DFT results

We ran transition-state theory on r2SCAN+rVV10 on the reaction Hf(NMe2)4 → C8H23HfN4* + H* (by C-H scission, on the surface's metal atoms; Hf(NMe2)4 = tetrakis(dimethylamido)hafnium) at a full inhibitor layer of aniline (bound by aniline → C6H6N* + ½ H2; 4.0 per nm²) on (2×2) oxygen-covered Ru(0001) surface (¼ ML in threefold hcp sites) (1.76 nm² slab cell, gas phase at 10 Pa) (remark: not checked against measurements; a product has no bond to the surface, and might desorb; assumes that the H is carried off; with estimated vibrations) and found that its log10 of the net turnover frequency in s⁻¹ at 150 °C, neglecting competing reactions is -14.8, its log10 of the net turnover frequency in s⁻¹ at 250 °C, neglecting competing reactions is -13.0 and its log10 of the net turnover frequency in s⁻¹ at 350 °C, neglecting competing reactions is -11.8.
When the reaction GaCl3 → GaCl2* + Cl* at a full inhibitor layer of butanethiol (bound by BuSH → C4H9S* + ½ H2; 5.6 per nm²) on bare TiN(100) (1.78 nm² cell, gas at 10 Pa) is calculated with transition-state theory on rev-vdW-DF2//r2SCAN+rVV10 (remark: not checked against measurements; from a constrained structure, not a true saddle; other bonds change too; the inhibitors move aside, over an unknown barrier; the product can fall back, so it assumes a further step that takes 1 s; the reference layer relaxed to a lower form; the top may be a constrained point on the way into the layer; with estimated vibrations), the log10 of the net turnover frequency in s⁻¹ at 150 °C, neglecting competing reactions is -22.6, the log10 of the net turnover frequency in s⁻¹ at 250 °C, neglecting competing reactions is -20.7 and the log10 of the net turnover frequency in s⁻¹ at 350 °C, neglecting competing reactions is -19.4.
We ran transition-state theory on HSE06-D3(BJ)//r2SCAN+rVV10 on the reaction O-[C5H10F3Si]* + Ru(EtCp)2 → O-Ru(EtCp)* + [C5H10F3Si]EtCp (Ru(EtCp)2 = bis(ethylcyclopentadienyl)ruthenium) at a full inhibitor layer of (dimethylamino)dimethyl(3,3,3-trifluoropropyl)silane (bound by SiMe2(C2H4CF3)(NMe2) + H* → SiC5H10F3* + C2H7N; 2.1 per nm²), less one molecule per cell, on amorphous SiO2 with 4.1 OH per nm² (1.45 nm² cell, gas at 10 Pa) (remark: not checked against measurements; a higher saddle may lie on the way; an unconfirmed saddle; one patch of a glass that a learned potential made; the separated products may be too high; the slab has a lower form; with estimated vibrations) and found that its log10 of the net turnover frequency in s⁻¹ at 150 °C, neglecting competing reactions is -39.3, its log10 of the net turnover frequency in s⁻¹ at 250 °C, neglecting competing reactions is -32.4 and its log10 of the net turnover frequency in s⁻¹ at 350 °C, neglecting competing reactions is -27.7.
When the reaction HfCp(NMe2)3 → C11H22HfN3* + H* (by C-H scission; HfCp(NMe2)3 = (cyclopentadienyl)tris(dimethylamido)hafnium) at a full inhibitor layer of aniline (bound by aniline → C6H6N* + ½ H2; 2.7 per nm²) on bare (110) face of tungsten (1.48 nm² slab cell, gas phase at 10 Pa) is calculated with transition-state theory on optB88-vdW//r2SCAN+rVV10 (remark: not checked against measurements; a product has no bond to the surface, and might desorb; assumes that the H is carried off; with estimated vibrations), the log10 of the net turnover frequency in s⁻¹ at 150 °C, neglecting competing reactions is -8.9, the log10 of the net turnover frequency in s⁻¹ at 250 °C, neglecting competing reactions is -8.6 and the log10 of the net turnover frequency in s⁻¹ at 350 °C, neglecting competing reactions is -8.3.
When the reaction Ru(C6H6)(chd·H)* + H2 → Ru(chd·H)(H2)* + C6H6 (with the co-reactant's H-H bond parted) on Si(100)-(2×1), with one H on each dimer atom, carrying the product of Si-H* + Ru(C6H6)(chd) → Si-Ru(C6H6)(chd·H)* (1.18 nm² cell, gas at 10 Pa) is calculated with transition-state theory on optB88-vdW//r2SCAN+rVV10 (remark: not checked against measurements; a higher saddle may lie on the way; a lower path may exist; with estimated vibrations), the log10 of the net turnover frequency in s⁻¹ at 150 °C, neglecting competing reactions is -6.0, the log10 of the net turnover frequency in s⁻¹ at 250 °C, neglecting competing reactions is -4.1, the log10 of the net turnover frequency in s⁻¹ at 350 °C, neglecting competing reactions is -2.7 and the log10 of the net turnover frequency in s⁻¹ at 450 °C, neglecting competing reactions is -1.8.
When the reaction Hf(NMe2)4 → HfC8H24N4(H)* (in which the surface's O-H bond parts, with what it took from the surface in brackets; Hf(NMe2)4 = tetrakis(dimethylamido)hafnium) at a full inhibitor layer of (dimethylamino)dimethyl(3,3,3-trifluoropropyl)silane (bound by SiMe2(C2H4CF3)(NMe2) + H* → SiC5H10F3* + C2H7N; 1.7 per nm²), less one molecule per cell, on amorphous HfO2 with 6.7 OH per nm² (1.19 nm² cell, gas at 10 Pa) is calculated with transition-state theory on ωB97M-V//r2SCAN+rVV10 (remark: not checked against measurements; a product has no bond to the surface, and might desorb; one patch of a glass that a learned potential made; the product can fall back, so it assumes a further step that takes 1 s; with estimated vibrations), the log10 of the net turnover frequency in s⁻¹ at 150 °C, neglecting competing reactions is -8.6, the log10 of the net turnover frequency in s⁻¹ at 250 °C, neglecting competing reactions is -10.4 and the log10 of the net turnover frequency in s⁻¹ at 350 °C, neglecting competing reactions is -12.1.
We ran transition-state theory on optB88-vdW//r2SCAN+rVV10 on the reaction O-H* + MoCl5 → O-MoCl4* + HCl at a full inhibitor layer of pinacolborane (bound by HBpin + H* → BC6H12O2* + H2; 2.7 per nm²), less one molecule per cell, on amorphous Al₂O₃ with 7.2×10¹⁴ OH/cm² (1.11 nm² slab cell, gas phase at 10 Pa) (remark: not checked against measurements; one patch of a glass that a learned potential made; the slab has a lower form; with estimated vibrations) and found that its log10 of the net turnover frequency in s⁻¹ at 250 °C, neglecting competing reactions is 0.5, its log10 of the net turnover frequency in s⁻¹ at 400 °C, neglecting competing reactions is -0.1 and its log10 of the net turnover frequency in s⁻¹ at 550 °C, neglecting competing reactions is -0.4.
When the reaction [C3H2N2]H* + Ru(EtCp)2 → [C3H2N2]Ru(EtCp)* + EtCpH (Ru(EtCp)2 = bis(ethylcyclopentadienyl)ruthenium) at a full inhibitor layer of imidazole (bound by imidazole → C3H3N2* + ½ H2; 6.1 per nm²) on bare (111) face of copper (1.48 nm² slab cell, gas phase at 10 Pa) is calculated with transition-state theory on rev-vdW-DF2//r2SCAN+rVV10 (remark: not checked against measurements; from a constrained structure, not a true saddle; the final products' energy is unknown; with estimated vibrations), the log10 of the net turnover frequency in s⁻¹ at 150 °C, neglecting competing reactions is -52.8, the log10 of the net turnover frequency in s⁻¹ at 250 °C, neglecting competing reactions is -42.9 and the log10 of the net turnover frequency in s⁻¹ at 350 °C, neglecting competing reactions is -36.0.
When the reaction MoO2Br* + H2 → MoHOBr(OH)* on hydroxylated monoclinic ZrO₂(1̄11) slab with 4.5 bridging OH groups per square nanometre, bearing the O-H* + MoO₂Br₂ → O-MoO₂Br* + HBr product (1.33 nm² slab cell, gas phase at 10 Pa) is calculated with transition-state theory on rev-vdW-DF2//r2SCAN+rVV10 (remark: not checked against measurements; the product can fall back, so it assumes a further step that takes 1 s; with estimated vibrations), the log10 of the net turnover frequency in s⁻¹ at 150 °C, neglecting competing reactions is -18.0, the log10 of the net turnover frequency in s⁻¹ at 250 °C, neglecting competing reactions is -16.8, the log10 of the net turnover frequency in s⁻¹ at 350 °C, neglecting competing reactions is -16.0 and the log10 of the net turnover frequency in s⁻¹ at 450 °C, neglecting competing reactions is -15.4.
When the reaction MoCl5 → MoCl4* + Cl* at a full inhibitor layer of aniline (bound by aniline → C6H6N* + H*; 3.6 per nm²), less one molecule per cell, on clean CoSi₂(111) terminated by a Si-Co-Si trilayer (1.10 nm² slab cell, gas phase at 10 Pa) is calculated with transition-state theory on optB88-vdW//r2SCAN+rVV10 (remark: not checked against measurements; from a constrained structure, not a true saddle; with estimated vibrations), the log10 of the net turnover frequency in s⁻¹ at 250 °C, neglecting competing reactions is 4.1, the log10 of the net turnover frequency in s⁻¹ at 400 °C, neglecting competing reactions is 4.1 and the log10 of the net turnover frequency in s⁻¹ at 550 °C, neglecting competing reactions is 1.8.
We ran transition-state theory on optB88-vdW//r2SCAN+rVV10 on the reaction MoCl5 → MoCl4* + Cl* at a full inhibitor layer of aniline (bound by aniline + OH* → C6H6N* + H2O; 3.9 per nm²), less one molecule per cell, on amorphous Ta₂O₅ with 4.7×10¹⁴ OH/cm² (1.27 nm² slab cell, gas phase at 10 Pa) (remark: not checked against measurements; a product has no bond to the surface, and might desorb; an unconfirmed saddle; one patch of a glass that a learned potential made; the adsorbed precursor is ionized, so this holds only at about one per cell; the product can fall back, so it assumes a further step that takes 1 s; the slab has a lower form; with estimated vibrations) and found that its log10 of the net turnover frequency in s⁻¹ at 550 °C, neglecting competing reactions is -8.3.
When the reaction Mo(CO)2(NO)* + H2 → MoH(CO)2(NO)* + H* (with that H on an atom that held the fragment) on β-Si3N4(0001) with 6.0 OH and 6.0 NH per nm², carrying the product of O-H* + Mo(MeCp)(CO)2(NO) → O-Mo(CO)2(NO)* + MeCpH (1.50 nm² cell, gas at 10 Pa) is calculated with transition-state theory on rev-vdW-DF2//r2SCAN+rVV10 (remark: not checked against measurements; the precursor's own reaction is doubtful; the product can fall back, so it assumes a further step that takes 1 s; the slab has a lower form; with estimated vibrations), the log10 of the net turnover frequency in s⁻¹ at 150 °C, neglecting competing reactions is -19.6, the log10 of the net turnover frequency in s⁻¹ at 250 °C, neglecting competing reactions is -17.8, the log10 of the net turnover frequency in s⁻¹ at 350 °C, neglecting competing reactions is -16.6 and the log10 of the net turnover frequency in s⁻¹ at 450 °C, neglecting competing reactions is -15.7.
When the reaction Hf(MeCp)2Me(OMe) → Hf(MeCp)2(OMe)* + Me* (with one of the surface's OH pulled off it and onto the Hf in the product's settled form, so that the unit has no bond to the surface; Hf(MeCp)2Me(OMe) = methoxo(methyl)bis(methylcyclopentadienyl)hafnium) on amorphous InGaZnO₄ with 6.9×10¹⁴ OH/cm² (1.16 nm² slab cell, gas phase at 10 Pa) is calculated with transition-state theory on ωB97M-V//r2SCAN+rVV10 (remark: r2SCAN+rVV10 missed its lab check on sticking probabilities; a product has no bond to the surface, and might desorb; one patch of a glass that a learned potential made; the product can fall back, so it assumes a further step that takes 1 s; the slab has a lower form; with estimated vibrations), the log10 of the net turnover frequency in s⁻¹ at 150 °C, neglecting competing reactions is 4.1, the log10 of the net turnover frequency in s⁻¹ at 250 °C, neglecting competing reactions is 3.7, the log10 of the net turnover frequency in s⁻¹ at 350 °C, neglecting competing reactions is 0.7 and the log10 of the net turnover frequency in s⁻¹ at 450 °C, neglecting competing reactions is -2.0.
We ran transition-state theory on optB88-vdW//r2SCAN+rVV10 on the reaction C4H12NSi* → CH3* + C3H9NSi* at a full inhibitor layer of bis(dimethylamino)dimethylsilane (bound by SiMe2(NMe2)2 → SiC4H12N* + C2H6N*; 1.3 per nm²) on pristine cubic TaN(100), distorted (A = 1.54 nm² per cell) (remark: r2SCAN+rVV10 missed its lab check on layers' densities and losses; a structure isn't fully relaxed; faster ways of decomposing weren't searched; its electronic state is in doubt; the ideal slab's distortion is peculiar to this cell; the product can fall back, so it assumes a further step that takes 1 s; the products may lie far above their lowest places; with estimated vibrations) and found that its log10 of the net turnover frequency in s⁻¹ at 150 °C, neglecting competing reactions is -5.5, its log10 of the net turnover frequency in s⁻¹ at 250 °C, neglecting competing reactions is -4.4, its log10 of the net turnover frequency in s⁻¹ at 350 °C, neglecting competing reactions is -3.8 and its log10 of the net turnover frequency in s⁻¹ at 450 °C, neglecting competing reactions is -3.4.
We ran transition-state theory on r2SCAN+rVV10 on the reaction RuCp2 → C10H9Ru* + H* (by C-H scission; RuCp2 = bis(cyclopentadienyl)ruthenium) on clean NiSi(010) (Pnma setting, b the shortest axis) (1.13 nm² slab cell, gas phase at 10 Pa) (remark: this method missed its lab check on sticking probabilities; a higher saddle may lie on the way; assumes that the H is carried off; crowded by its periodic images; the adsorbed molecule has a nearly broken bond; the slab has a lower form; with estimated vibrations) and found that its log10 of the net turnover frequency in s⁻¹ at 150 °C, neglecting competing reactions is -4.2, its log10 of the net turnover frequency in s⁻¹ at 250 °C, neglecting competing reactions is -1.0, its log10 of the net turnover frequency in s⁻¹ at 350 °C, neglecting competing reactions is 1.1 and its log10 of the net turnover frequency in s⁻¹ at 450 °C, neglecting competing reactions is 2.6.
We ran transition-state theory on r2SCAN+rVV10 on the reaction C6H6N* + H2 → aniline + H* at a full inhibitor layer of aniline (bound by aniline + OH* → C6H6N* + H2O; 3.8 per nm²) on disordered RuO₂ layer on Ru(0001), with 3.8 OH per nm² (a model of ruthenium's native oxide) (1.57 nm² slab cell, gas phase at 10 Pa) (remark: this method missed its lab check on layers' densities and losses; its electronic state is in doubt; one patch of a glass that a learned potential made) and found that its log10 of the net turnover frequency in s⁻¹ at 150 °C, neglecting competing reactions is -4.1, its log10 of the net turnover frequency in s⁻¹ at 250 °C, neglecting competing reactions is -2.3, its log10 of the net turnover frequency in s⁻¹ at 350 °C, neglecting competing reactions is -1.5 and its log10 of the net turnover frequency in s⁻¹ at 450 °C, neglecting competing reactions is -1.0.
We ran transition-state theory on rev-vdW-DF2//r2SCAN+rVV10 on the reaction O-H* + HfCl4 → O-HfCl3* + HCl at a full inhibitor layer of bis(dimethylamino)dimethylsilane (bound by SiMe2(NMe2)2 + H* → SiC4H12N* + C2H7N; 2.0 per nm²) on amorphous MoO₃ surface bearing 4.1 OH groups per square nanometer, a model of the native oxide on Mo metal (1.46 nm² slab cell, gas phase at 10 Pa) (remark: not checked against measurements; from a constrained structure, not a true saddle; one patch of a glass that a learned potential made; the products lie above the transition state; the separated products may be too high; the top may be a constrained point on the way into the layer; with estimated vibrations) and found that its log10 of the net turnover frequency in s⁻¹ at 150 °C, neglecting competing reactions is 3.5, its log10 of the net turnover frequency in s⁻¹ at 250 °C, neglecting competing reactions is 3.3 and its log10 of the net turnover frequency in s⁻¹ at 350 °C, neglecting competing reactions is 3.1.